Relaxed structures from a DFT study of interstitial In near the interface of amorphous SiO2 on amorphous InGaZnO4 (model 2)

They can include metastable forms and reference structures, such as a clean host or a free molecule. Learned potentials proposed many of the starting structures, and made any amorphous part.

A periodic cell (Ga20In21O150Si35Zn20, charge +3), relaxed in r2SCAN:
246
Lattice="11 0 0 0 11 0 0 0 26.7144" pbc="T T T"
In -0.001 9.038 0.003
In 8.442 5.841 0.083
O 3.546 9.03 0.139
Zn 9.047 1.181 0.215
O 7.022 1.499 0.181
O 7.267 3.997 0.547
Zn 10.78 3.536 0.562
O 6.716 6.925 0.725
Zn 5.889 0.183 0.875
O 6.775 9.494 0.875
O 9.746 10.549 0.959
Ga 2.564 10.496 1.058
Zn 2.677 7.542 1.191
O 9.731 7.802 1.231
O 4.242 0.064 1.745
Zn 2.405 2.527 1.696
O 3.947 6.212 1.686
O 1.461 9.157 1.785
O 9.633 2.45 1.85
O 1.083 4.076 1.976
O 1.632 0.829 2.125
O 9.117 5.348 2.095
In 8.486 9.232 2.196
Zn 10.725 6.59 2.304
Zn 10.596 0.685 2.401
In 7.921 3.471 2.551
In 5.723 6.656 2.552
O 1.474 6.821 2.983
O 3.447 3.258 3.11
In 2.814 5.216 3.144
O 6.645 2.039 3.357
O 7.465 7.662 3.408
Ga 4.598 10.261 3.395
O 8.973 10.802 3.507
O 6.776 5.085 3.628
Ga 1.673 8.591 3.586
In 0.019 3.519 3.661
O 3.578 8.743 3.684
Ga 8.503 6.025 3.8
O 6.388 10.206 3.752
Zn 4.869 2.382 4.01
Zn 1.958 0.787 4.156
O 0.223 1.605 4.299
O 3.88 0.611 4.439
Ga 7.418 0.677 4.352
O 9.188 4.103 4.402
O 4.454 6.229 4.412
O 10.027 6.85 4.422
O 0.966 9.976 4.606
Zn 10.113 0.064 5.11
O 1.515 4.601 5.074
Zn 6.931 8.701 5.062
Ga 5.781 5.164 5.308
Ga 3.771 7.698 5.417
O 8.651 1.334 5.622
O 1.853 7.753 5.576
O 4.63 3.636 5.654
Ga 2.794 3.563 6.014
In 0.281 6.315 5.971
O 5.048 9.008 5.957
O 6.741 6.78 6.086
O 8.318 9.59 6.111
O 6.166 1 6.211
O 2.459 1.756 6.332
In 4.319 0.073 6.443
In 9.041 3.238 6.369
O 7.1 4.276 6.402
Ga 1.147 9.419 6.433
O 10.975 10.868 6.909
O 4.087 6.64 7.035
O 9.663 5.275 7.11
Zn 7.82 0.396 7.218
Zn 6.119 2.742 7.183
Ga 0.92 1.36 7.324
Ga 7.851 5.848 7.252
O 2.704 9.928 7.267
O 10.855 2.851 7.411
Zn 5.659 7.771 7.437
O 10.933 8.315 7.518
Ga 9.136 8.899 7.555
O 2.672 4.047 7.84
O 7.999 2.279 8.121
O 1.206 6.141 8.145
Zn 0.493 4.379 8.23
Ga 3.063 5.859 8.272
O 8.37 7.421 8.355
O 4.476 0.655 8.559
Zn 3.328 2.4 8.731
O 8.376 10.164 8.769
O 1.652 1.306 9.037
O 5.4 3.16 8.954
O 7.107 5.424 8.994
O 5.434 8.729 9.018
In 3.603 9.761 9.129
Ga 0.644 7.687 9.21
O 2.502 7.915 9.678
Ga 8.516 2.68 9.799
Ga 8.664 6.162 9.804
Ga 5.649 4.731 9.861
O 4.027 5.695 9.883
Zn 9.729 10.726 10.046
O 9.958 1.607 10.177
In 7.044 9.085 10.202
In 5.32 1.456 10.343
O 10.45 6.707 10.301
Ga 0.736 1.99 10.428
O 9.089 4.364 10.447
O 0.107 9.299 10.364
O 3.62 2.631 10.734
O 1.072 3.829 10.761
O 3.398 10.624 11.017
O 7.298 2.136 11.138
Ga 3.555 7.172 11.122
O 7.959 7.257 11.176
O 6 10.684 11.278
Ga 2.835 4.018 11.54
O 8.607 9.883 11.544
O 5.994 4.833 11.72
In 1.529 10.105 11.702
O 5.205 7.953 11.751
In 10.518 4.631 11.902
In 9.838 8.194 11.867
O 0.877 1.079 11.995
O 2.861 5.78 12.258
O 2.718 8.389 12.422
In 7.472 0.416 12.558
Zn 7.007 3.483 12.635
In 6.537 6.624 12.627
In 4.416 9.774 12.659
O 10.765 6.429 12.948
O 2.79 3.414 13.296
Zn 1.537 7.165 13.325
O 0.267 9.083 13.319
O 6.226 2.036 13.61
O 8.46 4.555 13.64
O 10.615 3.267 13.685
In 1.38 1.875 13.808
O 2.27 10.729 13.841
O 8.063 7.504 13.896
O 8.813 0.613 14.018
O 5.651 10.616 14.088
In 3.479 5.062 14.283
Zn 9.508 6.24 14.336
O 5.286 6.287 14.377
Si 1.047 9.91 14.52
Si 9.421 3.71 14.707
Si 5.609 1.101 14.79
O 0.065 0.05 15.118
O 2.163 6.482 15.131
O 4.117 1.545 15.233
Si 9.446 10.894 15.277
Si 8.058 8.096 15.432
O 9.029 9.339 15.416
O 8.512 2.814 15.637
O 3.998 8.258 15.603
O 1.696 2.596 15.652
Si 5.26 7.258 15.72
O 1.425 8.897 15.704
O 10.027 4.872 15.788
O 6.541 8.216 15.906
O 6.523 1.169 16.13
Si 2.513 7.78 16.092
Si 3.18 2.459 16.181
O 3.939 4 16.168
O 8.819 6.95 16.308
O 9.039 0.525 16.699
Si 7.944 1.696 16.683
O 5.099 6.229 16.943
Si 9.459 5.691 17.153
Si 4.675 4.761 17.469
O 3.139 1.972 17.689
O 2.542 7.561 17.661
O 5.955 3.923 17.892
O 8.343 4.875 17.923
O 7.887 2.295 18.163
O 10.56 6.239 18.162
O 0.728 0.804 18.409
Si 7.393 3.754 18.619
O 3.63 4.854 18.657
Si 1.989 1.791 18.817
Si 2.58 7.954 19.247
O 1.373 3.218 19.254
O 9.857 9.781 19.255
O 3 9.485 19.495
Si 10.837 0.063 19.573
Si 10.852 6.584 19.76
O 1.127 7.558 19.805
O 2.872 1.114 19.987
O 3.654 7.056 20.024
O 7.384 3.885 20.203
Si 3.784 5.463 20.172
O 9.909 1.153 20.351
O 9.661 7.445 20.437
O 0.099 5.162 20.497
Si 9.265 9.014 20.612
O 0.949 10.522 20.629
Si 2.546 10.639 20.56
Si 1.236 4.006 20.669
O 5.25 5.227 20.719
O 2.628 4.761 21.035
O 7.673 9.076 20.952
Si 6.472 4.467 21.424
Si 9.37 0.613 21.797
O 0.965 2.876 21.784
O 9.804 10 21.834
O 7.748 0.566 21.88
O 3.165 10.543 22.014
Si 7.209 10.042 22.208
O 5.852 3.251 22.271
O 7.301 5.514 22.287
O 5.618 9.902 22.295
O 10.024 1.528 22.95
Si 4.391 10.633 23.039
Si 0.447 2.273 23.186
O 4.894 1.109 23.446
O 9.605 5.011 23.391
O 8.81 7.435 23.353
Si 8.253 5.915 23.53
Si 5.311 2.643 23.646
O 7.813 9.76 23.696
O 1.384 1.232 24.025
O 3.956 3.381 24.203
O 0.454 3.488 24.234
O 0.938 6.015 24.257
Si 8.859 8.706 24.357
O 3.877 9.92 24.383
Si 10.768 4.912 24.481
O 6.47 2.862 24.773
O 3.212 7.342 24.794
O 10.3 9.221 24.799
O 7.567 5.673 24.942
Si 2.047 6.374 25.376
O 5.585 8.31 25.414
Si 4.004 8.648 25.351
Si 1.22 1.268 25.648
Si 3.471 3.54 25.73
O 8.167 8.223 25.777
O 2.733 4.963 25.928
O 10.245 4.934 26.041
O 10.807 1.837 26.211
O 1.538 10.799 26.242
O 2.403 2.355 26.267
Si 6.387 2.956 26.389
Si 6.734 8.26 26.513
O 1.293 7.153 26.583
O 4.772 3.21 26.699

A periodic cell (Ga20In21O150Si35Zn20, net moment 1 μB), relaxed in r2SCAN:
246
Lattice="11 0 0 0 11 0 0 0 26.7144" pbc="T T T"
In 10.985 9.078 0.018
In 8.402 5.826 0.058
O 3.538 9.064 0.127
Zn 9.008 1.209 0.215
O 6.981 1.494 0.158
O 7.234 4 0.524
Zn 10.733 3.552 0.593
O 6.698 6.942 0.692
O 6.811 9.524 0.857
Zn 5.898 0.197 0.961
O 9.736 10.592 0.957
Ga 2.556 10.531 1.057
Zn 2.656 7.58 1.202
O 9.726 7.859 1.238
O 3.959 6.256 1.629
Zn 2.36 2.58 1.699
O 4.22 0.1 1.751
O 9.544 2.45 1.765
O 1.436 9.205 1.764
O 1.031 4.102 1.982
O 9.089 5.381 2.042
O 1.612 0.872 2.079
In 8.504 9.295 2.235
Zn 10.721 6.609 2.275
Zn 10.562 0.774 2.407
In 5.712 6.721 2.535
In 7.917 3.504 2.567
O 1.496 6.865 2.895
O 3.532 3.345 2.951
In 2.851 5.274 3.137
O 6.63 2.076 3.353
O 7.462 7.721 3.385
Ga 4.578 10.323 3.428
O 8.964 10.891 3.527
O 6.768 5.142 3.596
Ga 1.643 8.632 3.58
O 3.561 8.804 3.614
O 6.385 10.286 3.69
In 0.09 3.661 3.786
Ga 8.493 6.068 3.769
Zn 4.848 2.453 3.983
Zn 1.944 0.825 4.105
O 0.234 1.69 4.222
O 10.056 6.879 4.312
O 3.85 0.689 4.443
Ga 7.388 0.743 4.415
O 9.177 4.165 4.367
O 4.456 6.319 4.355
O 0.925 10.078 4.541
O 1.61 4.685 5.011
Zn 6.89 8.774 5.029
Zn 10.111 0.226 5.123
Ga 5.76 5.242 5.283
Ga 3.747 7.79 5.376
O 1.829 7.871 5.455
O 8.644 1.46 5.641
O 4.621 3.717 5.567
O 5.021 9.121 5.886
In 0.22 6.439 5.968
O 6.718 6.846 6.04
Ga 2.83 3.674 6.067
O 8.24 9.694 6.078
O 6.17 1.054 6.215
O 2.545 1.856 6.426
In 9.059 3.376 6.406
O 7.056 4.333 6.374
Ga 1.107 9.551 6.373
In 4.269 0.182 6.486
O 0.021 0.045 6.885
O 4.097 6.742 6.942
O 9.562 5.431 7.037
O 0.027 3.096 7.112
Zn 6.16 2.795 7.182
Zn 7.858 0.516 7.272
Ga 7.776 5.91 7.258
O 10.807 8.427 7.309
O 2.674 9.937 7.255
Ga 0.946 1.522 7.369
Zn 5.647 7.882 7.385
Ga 9.007 8.941 7.523
O 2.796 4.236 7.852
O 1.199 6.333 7.85
O 8.103 2.398 8.159
Zn 0.778 4.386 8.28
Ga 3.067 6.138 8.293
O 8.178 7.514 8.377
O 4.415 0.635 8.586
Zn 3.384 2.539 8.813
O 8.376 10.232 8.761
O 5.41 3.124 8.935
O 7.252 5.268 9.005
Ga 0.654 7.907 8.999
O 5.445 8.749 9.013
O 1.597 1.695 9.102
In 3.577 9.7 9.137
O 2.559 7.725 9.513
O 4.239 5.804 9.764
Ga 8.691 6.177 9.799
Ga 8.598 2.745 9.883
Ga 5.71 4.687 9.87
O 0.47 9.569 9.938
Zn 9.828 10.622 10.024
O 10.36 7.07 10.095
O 9.955 1.549 10.205
In 7.103 8.992 10.189
In 5.412 1.336 10.311
O 9.286 4.417 10.587
Ga 0.692 1.861 10.665
In 0.603 5.27 10.652
O 3.759 2.525 10.801
Ga 3.67 6.979 11.146
O 3.413 10.461 11.051
O 7.337 2.107 11.154
O 7.909 7.142 11.19
O 6.077 10.574 11.283
O 8.76 9.735 11.522
O 5.992 4.734 11.727
In 1.532 9.869 11.712
O 1.061 3.336 11.772
Ga 2.952 3.658 11.875
O 5.235 7.802 11.893
O 0.776 0.763 12.145
O 2.98 5.506 12.243
In 9.648 7.941 12.248
O 2.625 8.079 12.271
In 7.563 0.309 12.519
Zn 9.741 4.451 12.495
O 10.846 6.111 12.549
Zn 6.809 3.323 12.727
In 6.649 6.459 12.744
In 4.382 9.607 12.714
Zn 1.418 6.958 13.323
O 0.311 8.815 13.406
O 3.087 3.193 13.63
O 6.231 1.788 13.654
O 8.13 4.53 13.731
In 1.054 2.06 13.75
O 2.45 10.315 13.796
O 10.231 3.163 13.925
O 8.251 7.432 13.868
O 8.856 0.528 14.007
O 5.651 10.383 14.138
In 3.563 5.046 14.322
O 5.348 6.181 14.432
Si 1.145 9.742 14.524
Si 5.633 0.846 14.844
Si 9.102 3.82 14.896
O 0.158 10.937 15.011
O 2.181 6.422 15.129
Si 9.535 10.827 15.248
O 4.178 1.333 15.355
Si 8.211 7.956 15.413
O 9.091 9.291 15.471
O 1.653 2.389 15.638
O 8.126 2.877 15.734
O 4.06 8.133 15.688
Si 5.357 7.167 15.755
O 6.637 8.113 15.794
O 1.468 8.836 15.821
O 9.873 4.792 15.949
Si 3.173 2.343 16.093
Si 2.549 7.689 16.118
O 6.582 0.85 16.178
O 3.947 3.897 16.178
O 9.198 0.617 16.619
O 8.753 6.98 16.562
Si 7.917 1.593 16.697
O 5.2 6.108 16.973
Si 9.383 5.665 17.23
Si 4.702 4.644 17.464
O 3.101 1.963 17.652
O 2.569 7.427 17.692
O 5.933 3.766 17.952
O 8.305 4.822 18.076
O 7.871 2.146 18.212
O 10.538 6.141 18.248
O 0.702 0.783 18.394
Si 7.392 3.623 18.65
O 3.648 4.812 18.648
Si 1.969 1.776 18.77
Si 2.58 7.889 19.247
O 1.355 3.193 19.254
O 9.832 9.764 19.265
O 3.003 9.43 19.472
Si 10.827 0.04 19.555
Si 10.856 6.544 19.794
O 1.122 7.539 19.82
O 2.854 1.077 19.939
O 3.638 7.007 20.069
O 7.366 3.713 20.25
Si 3.815 5.414 20.153
O 9.919 1.135 20.354
O 9.681 7.427 20.492
Si 2.541 10.603 20.51
O 0.153 5.153 20.585
Si 9.27 8.992 20.627
O 0.945 10.476 20.597
Si 1.268 3.971 20.674
O 5.297 5.212 20.678
O 2.689 4.676 21.035
O 7.676 9.061 20.968
Si 6.479 4.413 21.408
Si 9.376 0.604 21.795
O 0.993 2.826 21.776
O 9.806 9.992 21.845
O 7.753 0.559 21.878
O 3.168 10.521 21.966
O 7.33 5.466 22.25
Si 7.212 10.038 22.213
O 5.789 3.256 22.282
O 5.621 9.911 22.296
O 10.018 1.532 22.945
Si 4.369 10.626 23.016
Si 0.45 2.266 23.181
O 8.79 7.432 23.329
O 4.844 1.107 23.434
O 9.623 5.022 23.374
Si 8.256 5.901 23.5
Si 5.262 2.64 23.652
O 7.816 9.759 23.698
O 1.374 1.224 24.023
O 3.911 3.383 24.2
O 0.469 3.502 24.203
O 0.948 6.026 24.251
Si 8.862 8.694 24.348
O 3.84 9.901 24.344
Si 10.779 4.92 24.473
O 6.431 2.853 24.763
O 3.236 7.336 24.804
O 10.302 9.203 24.789
O 7.554 5.654 24.901
Si 2.046 6.391 25.383
O 5.593 8.368 25.405
Si 4.003 8.663 25.353
Si 1.196 1.281 25.648
Si 3.439 3.547 25.734
O 8.166 8.201 25.756
O 2.712 4.972 25.931
O 10.235 4.939 26.02
O 10.781 1.859 26.176
O 1.525 10.812 26.228
O 2.373 2.368 26.251
Si 6.355 2.951 26.385
Si 6.743 8.29 26.509
O 1.286 7.186 26.564
O 4.745 3.216 26.682

A periodic cell (Ga20In21O150Si35Zn20, charge +2, net moment 1 μB), relaxed in r2SCAN:
246
Lattice="11 0 0 0 11 0 0 0 26.7144" pbc="T T T"
In 8.376 5.801 0.054
O 3.506 9.07 0.14
In 10.981 9.079 0.074
Zn 9.051 1.219 0.244
O 7.006 1.483 0.208
Zn 10.781 3.573 0.557
O 7.251 3.973 0.553
O 6.657 6.898 0.735
Zn 5.884 0.159 0.895
O 6.785 9.481 0.905
O 9.735 10.607 1.025
Ga 2.549 10.526 1.108
Zn 2.657 7.562 1.213
O 9.74 7.902 1.338
Zn 2.427 2.541 1.693
O 3.947 6.244 1.702
O 4.243 0.076 1.779
O 9.636 2.484 1.834
O 1.472 9.181 1.841
O 1.116 4.095 1.939
O 9.106 5.389 2.059
O 1.645 0.865 2.182
In 8.471 9.3 2.281
Zn 10.723 6.647 2.35
Zn 10.595 0.74 2.461
In 7.93 3.474 2.568
In 5.714 6.679 2.595
O 1.494 6.843 2.992
O 3.479 3.278 3.094
In 2.834 5.236 3.167
O 6.678 2.062 3.449
O 7.462 7.674 3.446
Ga 4.612 10.272 3.426
In 0.087 3.576 3.646
O 6.798 5.095 3.64
O 8.972 10.865 3.596
Ga 1.705 8.604 3.651
O 3.619 8.743 3.725
Ga 8.524 6.048 3.786
O 6.407 10.214 3.773
Zn 4.864 2.372 4.01
Zn 1.954 0.837 4.263
O 0.193 1.66 4.315
O 9.228 4.117 4.346
O 4.466 6.207 4.44
O 10.054 6.832 4.439
O 3.9 0.606 4.507
Ga 7.408 0.692 4.48
O 1.016 10.012 4.67
O 1.546 4.626 5.076
Zn 6.947 8.686 5.111
Zn 10.139 0.082 5.179
Ga 5.82 5.145 5.321
Ga 3.792 7.662 5.468
O 1.89 7.768 5.586
O 4.659 3.627 5.665
O 8.689 1.364 5.769
O 5.109 8.936 6.002
Ga 2.792 3.583 6.06
In 0.311 6.364 6.053
O 6.702 6.7 6.149
O 8.338 9.594 6.127
O 6.223 0.935 6.206
O 2.359 1.789 6.319
In 9.177 3.287 6.296
O 7.21 4.199 6.396
Ga 1.207 9.478 6.512
In 4.382 10.938 6.471
Zn 6.104 2.735 7.045
O 0.021 10.923 6.957
O 9.714 5.282 7.077
O 4.058 6.628 7.095
Zn 7.889 0.369 7.317
Ga 7.892 5.809 7.268
Ga 0.882 1.453 7.434
O 2.782 9.857 7.386
Zn 5.64 7.732 7.545
O 10.971 8.31 7.462
Ga 9.171 8.865 7.557
O 10.712 2.862 7.704
O 2.688 4.004 7.871
Ga 2.995 5.796 8.275
O 1.176 6.176 8.313
O 8.361 7.385 8.29
O 4.575 0.584 8.519
O 7.743 2.017 8.528
Zn 3.424 2.287 8.658
Zn 0.129 4.523 8.671
O 5.301 3.297 8.771
O 8.466 10.097 8.805
O 7.286 5.301 9.022
O 1.728 1.33 9.095
O 5.455 8.675 9.15
Ga 0.716 7.869 9.277
In 3.685 9.825 9.344
Ga 5.728 4.799 9.763
Ga 8.77 6.273 9.822
In 5.982 1.529 9.858
Ga 8.768 2.767 9.882
O 3.992 5.684 9.892
O 2.59 8.032 9.909
O 0.494 9.658 10.029
O 9.569 4.476 10.118
Zn 9.838 10.623 10.068
O 10.368 7.151 10.328
In 7.112 9.088 10.293
O 10.042 1.533 10.453
Ga 0.792 2.027 10.48
O 3.951 2.207 10.655
O 1.127 3.84 10.717
O 6.295 10.866 11.062
O 7.528 2.373 11.243
In 3.216 4.1 11.184
O 7.819 7.191 11.153
Ga 3.541 7.183 11.338
O 5.749 4.763 11.626
O 8.763 9.815 11.613
O 3.528 10.603 11.585
Zn 10.683 4.766 11.821
In 1.513 9.892 11.782
O 1.361 1.233 12.129
O 5.126 7.883 12.091
Ga 3.333 1.387 12.205
In 9.607 7.983 12.309
In 7.727 0.519 12.446
O 2.853 5.717 12.418
O 2.513 8.207 12.639
Zn 6.702 3.429 12.697
In 6.608 6.438 12.737
O 10.664 6.306 12.933
O 3.6 3.066 13.032
O 0.116 9.295 13.316
Zn 1.384 6.788 13.422
In 4.189 9.371 13.385
O 10.201 3.605 13.524
O 7.871 4.798 13.531
O 6.299 1.753 13.57
O 9.353 0.79 13.838
O 8.081 7.607 13.829
In 0.301 1.885 13.877
O 2.376 10.471 14.062
In 3.487 4.773 14.231
O 5.684 10.412 14.307
O 5.261 6.024 14.403
Si 9.029 4.216 14.522
Si 1.044 9.758 14.593
Si 5.664 0.936 14.841
O 1.788 2.748 14.993
O 4.141 1.384 15.194
O 2.188 6.152 15.211
O 8.28 3.029 15.346
Si 8.034 8.151 15.346
O 8.621 9.652 15.26
Si 9.499 10.975 15.255
O 0.145 10.903 15.352
O 3.93 8.064 15.474
O 1.286 8.536 15.607
O 9.675 5.128 15.712
Si 5.221 7.043 15.678
O 6.484 8.001 15.816
Si 3.039 2.324 15.899
Si 2.457 7.52 16.053
O 6.564 1.235 16.162
O 3.859 3.797 16.16
O 9.131 0.861 16.527
Si 7.965 1.972 16.523
O 8.893 7.42 16.486
O 4.922 6.099 16.946
Si 9.266 5.955 17.058
O 2.594 1.767 17.306
Si 4.552 4.606 17.444
O 2.538 7.492 17.637
O 8.004 5.268 17.814
O 5.854 3.823 17.903
O 8.067 2.622 17.985
O 10.419 6.141 18.168
O 0.458 0.676 18.39
Si 7.351 3.962 18.518
O 3.52 4.678 18.649
Si 1.739 1.661 18.658
O 1.222 3.095 19.188
Si 2.501 7.836 19.228
O 9.728 9.666 19.342
O 2.939 9.354 19.526
Si 10.693 10.955 19.63
O 2.776 0.996 19.707
Si 10.753 6.483 19.733
O 1.027 7.47 19.746
O 3.533 6.899 20.016
O 7.375 3.991 20.12
Si 3.686 5.309 20.153
O 9.791 1.05 20.425
O 0.033 5.064 20.478
O 9.605 7.331 20.513
Si 2.487 10.598 20.474
Si 1.131 3.872 20.614
O 0.891 10.477 20.625
O 5.145 5.114 20.737
Si 9.189 8.889 20.707
O 2.54 4.579 21.009
O 7.603 8.953 21.07
Si 6.458 4.459 21.384
O 0.857 2.735 21.73
Si 9.298 0.512 21.881
O 9.749 9.902 21.91
O 3.16 10.669 21.915
O 7.678 0.466 21.968
O 5.941 3.207 22.265
O 7.252 5.538 22.254
O 5.542 9.829 22.346
Si 7.134 9.948 22.295
O 9.963 1.443 23.018
Si 4.325 10.642 23.014
Si 0.388 2.214 23.18
O 4.885 1.094 23.441
O 9.566 4.992 23.364
O 8.805 7.407 23.392
Si 8.211 5.891 23.509
Si 5.34 2.623 23.63
O 7.736 9.688 23.788
O 1.353 1.208 24.033
O 3.991 3.387 24.181
O 0.432 3.483 24.165
O 0.912 6.012 24.269
O 3.766 9.911 24.336
Si 10.74 4.9 24.448
Si 8.83 8.662 24.416
O 6.479 2.813 24.781
O 3.196 7.345 24.822
O 7.506 5.622 24.909
O 10.249 9.219 24.871
Si 2.022 6.375 25.391
O 5.558 8.384 25.444
Si 3.962 8.678 25.355
Si 1.205 1.276 25.656
Si 3.473 3.539 25.702
O 8.145 8.126 25.825
O 2.725 4.955 25.905
O 10.2 4.92 26.004
O 10.799 1.872 26.2
O 2.406 2.353 26.239
O 1.504 10.82 26.292
Si 6.374 2.929 26.394
Si 6.704 8.248 26.548
O 1.273 7.151 26.604
O 4.762 3.205 26.686

A periodic cell (Ga20In21O150Si35Zn20, charge +1), relaxed in r2SCAN:
246
Lattice="11 0 0 0 11 0 0 0 26.7144" pbc="T T T"
In 8.391 5.809 0.039
In 10.989 9.087 0.023
O 3.551 9.069 0.138
Zn 9.012 1.22 0.217
O 6.984 1.493 0.176
O 7.238 3.992 0.53
Zn 10.744 3.559 0.585
O 6.703 6.931 0.701
Zn 5.889 0.176 0.923
O 6.811 9.511 0.865
O 9.736 10.605 0.964
Ga 2.564 10.534 1.056
Zn 2.663 7.584 1.2
O 9.743 7.885 1.267
O 3.961 6.259 1.641
Zn 2.374 2.589 1.683
O 4.227 0.109 1.756
O 9.566 2.465 1.787
O 1.45 9.21 1.774
O 1.043 4.117 1.979
O 9.092 5.393 2.039
O 1.62 0.881 2.08
In 8.508 9.305 2.236
Zn 10.735 6.609 2.261
Zn 10.575 0.776 2.399
In 5.718 6.722 2.537
In 7.925 3.512 2.566
O 1.498 6.868 2.913
O 3.509 3.336 2.985
In 2.849 5.276 3.139
O 6.641 2.097 3.378
O 7.461 7.729 3.394
Ga 4.586 10.334 3.428
O 8.971 10.894 3.536
O 6.779 5.149 3.6
Ga 1.653 8.636 3.582
O 3.572 8.812 3.631
O 6.388 10.294 3.707
In 0.089 3.652 3.763
Ga 8.502 6.082 3.759
Zn 4.853 2.458 3.989
Zn 1.955 0.826 4.087
O 0.252 1.695 4.238
O 10.058 6.884 4.324
Ga 7.402 0.748 4.41
O 9.191 4.17 4.37
O 4.463 6.322 4.363
O 3.854 0.692 4.454
O 0.938 10.081 4.547
O 1.601 4.683 5.022
Zn 6.892 8.78 5.033
Zn 10.127 0.235 5.12
Ga 5.769 5.243 5.281
Ga 3.755 7.795 5.38
O 1.834 7.876 5.468
O 8.65 1.456 5.647
O 4.628 3.724 5.579
O 5.028 9.123 5.907
In 0.228 6.437 5.962
O 6.721 6.845 6.049
Ga 2.835 3.683 6.071
O 8.234 9.694 6.097
O 6.17 1.056 6.231
In 9.065 3.374 6.399
O 7.067 4.332 6.372
Ga 1.115 9.552 6.376
In 4.274 0.183 6.491
O 2.572 1.868 6.467
O 0.029 0.045 6.886
O 4.094 6.749 6.95
O 9.57 5.427 7.048
O 0.022 3.087 7.128
Zn 6.164 2.799 7.177
Zn 7.862 0.509 7.27
Ga 7.784 5.906 7.257
O 10.811 8.434 7.321
O 2.678 9.944 7.268
Ga 0.953 1.52 7.371
Zn 5.652 7.875 7.391
Ga 9.01 8.939 7.532
O 2.79 4.245 7.859
O 1.188 6.331 7.857
O 8.102 2.392 8.158
Zn 0.77 4.391 8.271
Ga 3.062 6.144 8.295
O 8.183 7.51 8.384
O 4.427 0.62 8.597
Zn 3.378 2.535 8.802
O 8.373 10.225 8.774
O 5.405 3.123 8.929
O 7.25 5.264 9.001
Ga 0.65 7.91 9.001
O 5.45 8.725 9.028
O 1.595 1.688 9.108
In 3.591 9.69 9.14
O 2.554 7.734 9.508
O 4.241 5.811 9.763
Ga 8.694 6.164 9.796
Ga 8.596 2.736 9.878
Ga 5.707 4.686 9.861
O 0.454 9.562 9.956
Zn 9.815 10.617 10.043
O 10.36 7.063 10.098
O 9.945 1.539 10.22
In 7.107 8.977 10.193
In 5.412 1.341 10.308
O 9.294 4.407 10.569
Ga 0.685 1.86 10.664
In 0.629 5.289 10.658
O 3.759 2.52 10.793
O 7.324 2.102 11.141
O 3.424 10.44 11.054
Ga 3.684 6.967 11.157
O 7.907 7.127 11.186
O 6.08 10.575 11.255
O 8.74 9.716 11.528
O 5.991 4.731 11.712
In 1.538 9.869 11.709
O 1.048 3.346 11.755
Ga 2.944 3.648 11.867
O 5.247 7.798 11.904
O 0.795 0.767 12.142
O 2.98 5.495 12.239
In 9.643 7.93 12.248
O 2.63 8.068 12.268
In 7.527 0.291 12.531
Zn 9.761 4.438 12.474
O 10.849 6.114 12.544
Zn 6.812 3.321 12.716
In 4.364 9.583 12.734
In 6.66 6.436 12.75
Zn 1.421 6.952 13.329
O 0.307 8.816 13.375
O 6.204 1.796 13.632
O 3.07 3.179 13.617
O 8.127 4.543 13.691
In 1.041 2.059 13.756
O 2.453 10.293 13.79
O 10.231 3.184 13.922
O 8.252 7.422 13.86
O 8.877 0.562 13.952
O 5.666 10.395 14.106
In 3.55 5.019 14.333
O 5.338 6.157 14.413
Si 1.136 9.732 14.51
Si 5.622 0.855 14.834
Si 9.089 3.845 14.879
O 0.155 10.935 14.982
O 2.174 6.405 15.121
Si 9.527 10.851 15.209
O 4.164 1.317 15.348
Si 8.202 7.968 15.4
O 9.052 9.323 15.415
O 1.647 2.378 15.639
O 4.047 8.121 15.643
O 8.102 2.897 15.697
Si 5.342 7.151 15.734
O 6.622 8.098 15.76
O 1.447 8.813 15.797
O 9.844 4.826 15.93
Si 3.162 2.323 16.106
Si 2.542 7.68 16.107
O 6.584 0.861 16.154
O 3.934 3.879 16.177
O 9.198 0.648 16.574
O 8.767 7.028 16.562
Si 7.914 1.617 16.673
O 5.176 6.098 16.95
Si 9.367 5.692 17.225
Si 4.686 4.636 17.464
O 3.094 1.941 17.66
O 2.581 7.439 17.68
O 5.92 3.76 17.945
O 8.269 4.852 18.048
O 7.882 2.17 18.185
O 10.525 6.138 18.247
O 0.694 0.777 18.405
Si 7.384 3.638 18.638
O 3.635 4.812 18.645
Si 1.963 1.766 18.785
Si 2.581 7.89 19.243
O 1.355 3.189 19.259
O 9.822 9.763 19.275
O 3.001 9.43 19.471
Si 10.822 0.034 19.57
Si 10.852 6.543 19.794
O 1.12 7.535 19.802
O 2.847 1.072 19.956
O 3.638 7.006 20.061
O 7.368 3.72 20.237
Si 3.81 5.412 20.152
O 9.918 1.131 20.369
O 9.683 7.426 20.498
Si 2.537 10.594 20.519
O 0.151 5.152 20.583
Si 9.267 8.989 20.639
O 0.941 10.465 20.606
Si 1.266 3.97 20.677
O 5.294 5.205 20.669
O 2.686 4.677 21.038
O 7.674 9.055 20.984
Si 6.484 4.418 21.4
Si 9.376 0.599 21.811
O 0.989 2.83 21.784
O 7.753 0.554 21.9
O 9.803 9.987 21.859
O 3.162 10.502 21.976
O 7.338 5.477 22.232
Si 7.211 10.032 22.228
O 5.807 3.265 22.289
O 5.62 9.908 22.311
O 10.02 1.528 22.961
Si 4.367 10.627 23.02
Si 0.45 2.268 23.187
O 8.805 7.425 23.341
O 4.832 1.116 23.422
O 9.621 5.012 23.376
Si 8.256 5.897 23.492
Si 5.265 2.642 23.649
O 7.81 9.746 23.717
O 1.378 1.228 24.03
O 3.919 3.393 24.205
O 0.472 3.502 24.215
O 0.944 6.031 24.259
Si 8.866 8.687 24.357
O 3.85 9.915 24.362
Si 10.779 4.92 24.472
O 6.428 2.837 24.772
O 3.23 7.345 24.816
O 10.3 9.21 24.802
O 7.541 5.643 24.888
Si 2.043 6.396 25.389
O 5.596 8.36 25.414
Si 4.008 8.667 25.358
Si 1.2 1.284 25.652
Si 3.444 3.555 25.735
O 8.176 8.179 25.768
O 2.714 4.978 25.94
O 10.232 4.943 26.022
O 10.787 1.863 26.192
O 1.526 10.815 26.237
O 2.378 2.373 26.26
Si 6.352 2.945 26.39
Si 6.749 8.278 26.512
O 1.284 7.186 26.579
O 4.745 3.22 26.693
